crystal  system  theory  remark  result
clean Si(001)-2×1  reaction B2H6(g) → BH3* + BH3* (dissociative adsorption; the two halves go to opposite ends of two neighbouring dimers) at whichever two nearby dimer atoms give the lowest path (bare Si and bare Si), 2.36 nm² cell  r2SCAN+rVV10  not checked against measurements  reaction energy ΔE, separated reactants → product -1.37 eV
CaMgSi2O6 glass  reaction Ca-O + NH3 → Ca-NH2 + H-O of one molecule with one Ca-O bond, at one 2.44 Å bond picked as typical, with the attacked Ca bonded to 5 O, and the leaving O to 1 Si, 1 Mg and 2 Ca at angles of 90°, 95° and 123° to the bond  PBE0-D3(BJ) on r2SCAN+rVV10 geometries  the same calculation in r2SCAN+rVV10 missed its lab check on reaction energies; a learned potential made the glass; other bonds change too; the search is unsure in glasses with a metal  energy change on reaction, starting from the free gas and the gas-free glass (negative when favoured) 1.60 eV
(111) surface of palladium carrying 1.0 F per nm² on the terrace  etch step *Pd + *F → PdF(g) (the Pd is an adatom, and takes F from the terrace), 1.05 nm² cell  rev-vdW-DF2//r2SCAN+rVV10  not checked against measurements; its electronic state is in doubt  reaction energy to the adsorbed products, before desorption -0.21 eV
elementary step cyclo[C(CH3)(SiI2)CHCHCHCH]* → cyclo[C(CH3)(SiI)CHCHCHCH]* + I* on Si-terminated HfSi (210), axes b < c < a  -  r2SCAN+rVV10//rev-vdW-DF2  not checked against measurements  energy change of the surface reaction, each species adsorbed on its own -0.32 eV
dissociation of adsorbed SiIN(CH3)2 into adsorbed SiN(CH3)2 and I on Mo/Si-terminated tetragonal MoSi2(110)  -  rev-vdW-DF2  not checked against measurements; an adsorbate has partly split  energy change of the surface reaction, each species adsorbed on its own -0.07 eV
the reaction MoO(acac)2(OH)* → MoO2(acac)2* + H* on Mo(111)  acac: acetylacetonate  RPBE//rev-vdW-DF2  this method puts whole depositions too far uphill; close to its periodic image, so may depend on the cell's size  energy change of the surface reaction, each species adsorbed on its own -0.17 eV
reaction SiH3CH3* → SiH2CH3* + H* on Si-terminated PtSi(011) (axes b < a < c) precovered with 3.8 CH2CHCH2 per nm²  1.58 nm² cell  RPBE//rev-vdW-DF2  not checked against measurements  energy change of the surface reaction, each species adsorbed on its own -0.54 eV
clean GaN(10-10)  reaction NH3(g) → NH2* + H* (dissociative adsorption; NH2 goes to the B atom and H to the N atom) at two bonded surface atoms (bare B and bare N), 1.32 nm² cell  HSE06-D3(BJ)//r2SCAN+rVV10  not checked against measurements  reaction energy ΔE, separated reactants → product -1.28 eV
reaction Al(CH3)2(Cp)* → Al(CH3)(Cp)* + CH3* on Al-terminated NiAl(100)  -  RPBE//rev-vdW-DF2  this method puts whole depositions too far uphill; an adsorbate's ring lies on the surface, and has nearly left its metal  energy change of the surface reaction, each species adsorbed on its own -0.46 eV
MgSiO3 glass  reaction Si-O + H2 → Si-H + H-O of one molecule with one Si-O bond, at one 1.62 Å bond picked for a low product, with the attacked Si bonded to 4 O, and the leaving O to 1 Si and 2 Mg at angles of 91° and 170° to the bond  rev-vdW-DF2 on r2SCAN+rVV10 geometries  the same calculation in r2SCAN+rVV10 missed its lab check on reaction energies; a learned potential made the glass; other bonds change too; the search is unsure in glasses with a metal  energy change on reaction, starting from the free gas and the gas-free glass (negative when favoured) 0.21 eV
C2H5* → C2H4* + H* on Al/Ru-terminated RuAl(110)  -  RPBE//rev-vdW-DF2  not checked against measurements  energy change of the surface reaction, each species adsorbed on its own -0.42 eV
HCOOH(ads) → HCOO(ads) + H(ads) on Ir(111) at a CO precoverage of 3.9 nm⁻²  1.03 nm² cell  RPBE//rev-vdW-DF2  not checked against measurements  energy change of the surface reaction, each species adsorbed on its own -0.24 eV
reaction NH* → H* + N* on Al/Cu-terminated θ-CuAl2(101)  -  rev-vdW-DF2  not checked against measurements; the surface itself rearranges  energy change of the surface reaction, each species adsorbed on its own -0.01 eV
ZrSiO4 glass  reaction Zr-O + NH3 → Zr-NH2 + H-O of one molecule with one Zr-O bond, at one 2.24 Å bond picked as typical, with the attacked Zr bonded to 6 O, and the leaving O to 1 Si and 2 Zr at angles of 106° and 129° to the bond  PBE0-D3(BJ) on r2SCAN+rVV10 geometries  the same calculation in r2SCAN+rVV10 missed its lab check on reaction energies; a learned potential made the glass; other bonds change too; the search is unsure in glasses with a metal; the attacked bond doesn't fully break  energy change on reaction, starting from the free gas and the gas-free glass (negative when favoured) 1.16 eV
CH2CHCH2(ads) → CH2CHCH(ads) + H(ads) on the Rh(100) surface  -  r2SCAN+rVV10//rev-vdW-DF2  not checked against measurements  energy change of the surface reaction, each species adsorbed on its own -0.21 eV
bond scission in adsorbed CH2CN yielding CHCN* + H* on the Ni/Si termination of NiSi(010) (Miller indices for b < a < c)  -  RPBE//rev-vdW-DF2  not checked against measurements  energy change of the surface reaction, each species adsorbed on its own 0.34 eV
the reaction Al(CH3CH(CH2)CH3)2(acac)* → Al(CH3CH(CH2)CH3)(acac)* + CH3CH(CH2)CH3* on Al/Cu-terminated η2-CuAl(001) (axes b < c < a)  acac: acetylacetonate  rev-vdW-DF2  this method puts whole depositions too far uphill  energy change of the surface reaction, each species adsorbed on its own -0.65 eV
Ge(100)-(2×1), with one I on each dimer atom  etch step (*Ge)2(*GeI)GeI + I(g) → (*Ge)2GeI2 + *GeI• (I• breaking the Ge-Ge dimer bond), 1.28 nm² cell  RPBE//r2SCAN+rVV10  not checked against measurements; a ligand bridges two atoms, which the equation doesn't show; other bonds change too; the product isn't quite the equation's; without the halogen atom's spin-orbit coupling  ΔE_rxn (separated reactants → product) 0.32 eV
reaction Ta((CH3)3CN)(N(CH3)2)3* → Ta(N(CH3)2)3* + (CH3)3CN* on N-terminated ε-TaN(10-11)  -  r2SCAN+rVV10//rev-vdW-DF2  this method puts whole depositions too far uphill  energy change of the surface reaction, each species adsorbed on its own -1.48 eV
GeSe2 glass  reaction Se-Se + H2S → Se-SH + H-Se of one molecule with one Se-Se bond, mean over 3 typical bonds  r2SCAN on r2SCAN+rVV10 geometries  the same calculation in r2SCAN+rVV10 missed its lab check on reaction energies; a learned potential made the glass; many such bonds gave no path  energy change on reaction, starting from the free gas and the gas-free glass (negative when favoured) 0.54 eV
Si2N2O glass  reaction Si-O + H2S → Si-SH + H-O of one molecule with one Si-O bond, lowest found in a search over such bonds  r2SCAN+rVV10  this method missed its lab check on reaction energies; a learned potential made the glass; the attacked bond doesn't fully break  energy change on reaction, starting from the free gas and the gas-free glass (negative when favoured) -0.05 eV
reaction Ni(EtCp)* + H* → Ni* + EtCpH* on Al-terminated Ni2Al3(10-11)  EtCpH: 1-ethylcyclopentadiene  rev-vdW-DF2  this method puts whole depositions too far uphill  energy change of the surface reaction, each species adsorbed on its own 0.98 eV
amorphous Ta2O5 with a surface OH concentration of 4.7 per nm²  reaction O-H* + O-Hf(NEtMe)3* → (O)2Hf(NEtMe)2* + HNEtMe (later ligand exchange; following O-H* + Hf(NEtMe)4 → O-Hf(NEtMe)3* + HNEtMe; the grafted Hf is bonded to one O and one OH of the surface), 1.27 nm² cell  HSE06-D3(BJ)//r2SCAN+rVV10  not checked against measurements; may be largely strain; one patch of a glass that a learned potential made  reaction energy including product desorption -0.30 eV; reaction energy to the adsorbed products, before desorption -1.22 eV; E_des of the gaseous product 0.92 eV
hydroxylated (001) surface of anatase TiO2, bearing 4.7 terminal OH groups per square nanometre  reaction O-H* + (O)2Ti(NMe2)2* → (O)3Ti(NMe2)* + HNMe2 (later ligand exchange; following O-H* + Ti(NMe2)4 → O-Ti(NMe2)3* + HNMe2 and then O-H* + O-Ti(NMe2)3* → (O)2Ti(NMe2)2* + HNMe2; the grafted Ti is bonded to two O of the surface), 1.28 nm² cell  HSE06-D3(BJ)//r2SCAN+rVV10  not checked against measurements; other bonds change too; the proton has already passed before the step; the starting fragment isn't quite the equation's  reaction energy including product desorption 0.76 eV; reaction energy to the adsorbed products, before desorption -0.70 eV; E_des of the gaseous product 1.46 eV